Calculated properties

r²SCAN gives Fe₅BGe₂ (I4/mcm) a net magnetization of 1.40 μB per atom.

HSE gives ordered ZrGa₀.₇₅Al₀.₂₅ (Pmm2) an enthalpy of formation of -0.67 eV atom⁻¹.